Computed values

| compound | space group | functional | formation energy [eV/atom] |
|---|---|---|---|
| AgAsPd$_{2}$ | Cmcm | r2SCAN | -0.24 |